Calculations on orthorhombic Ag$_{5}$Au$_{2}$Na (Cmmm) with r²SCAN yield a density of states within about 0.4 eV of the Fermi energy of 0.254 states/eV per atom, a shear modulus (VRH average) of 27.72 GPa, a Hill Young's modulus E$_{H}$ of 75.58 GPa, a maximum phonon frequency at Γ (simulation cell) of 225.7 cm-1, a ν (Hill average) of 0.363 and an aggregate compressional wave velocity V$_{P}$ of 3.391 km s⁻¹.

With TM, we obtain for trigonal Cd$_{5}$S$_{4}$Te (P3m1) (with the lattice vectors of Hg$_{5}$S$_{4}$Te) (remark: doubtful: the gap is so narrow that the bands may be crossed or inverted) a computed VBM–CBM gap of 0.02 eV. In the lab, CdS0.8Te0.2 (alloy, wurtzite, P63mc) shows an optical gap of 2.0 eV (film, direct allowed transition, optical transmission).

With GGA-PBEsol, we obtain for monoclinic C$_{3}$Mo$_{2}$Ti$_{2}$ (C2/m) a softest optical mode frequency at q = 0 (negative if unstable) of 191.2 cm-1.

With BEEF-vdW, we obtain for orthorhombic Cu$_{2}$GeSeTe$_{2}$ (Cmc2$_{1}$) a computed VBM–CBM gap of 0.00 eV.

With r2SCAN+SOC, we obtain for orthorhombic Au$_{4}$Ba$_{2}$Cd$_{2}$CuZn (C222) an enthalpy of formation of -0.47 eV atom⁻¹.

Calculations on rhombohedral Cd$_{4}$HgSe$_{5}$ (R3m) (at 4 gigapascals) with PBEsol0+SOC yield a computed minimum direct energy gap of 1.521 eV.

Calculations on Ag2HgSnS4 (I-42m) with MS0 yield a volume of 24.8 Å³/atom.

With HSE06, we obtain for In2HfN3 (P-3m1) a softest optical mode frequency at q = 0 (negative if unstable) of 83.38 cm-1.

With HSE06, we obtain for trigonal BiO$_{2}$SY (P3m1) a computed minimum direct energy gap of 3.698 eV.

With MACE-MPA-0 (machine-learned potential), we obtain for triclinic B$_{2}$O$_{3}$S$_{3}$SnZr (P1) an incompressibility of 34 GPa.

With HSE06, we obtain for LiTiZnGa (Pmmm) a softest optical mode frequency at q = 0 (negative if unstable) of 72.49 cm-1.

Calculations on hexagonal InSnTi$_{6}$ (P$\bar{6}$m2) with MS2 yield a density of states within about 0.2 eV of the Fermi energy of 0.829 states/eV per atom.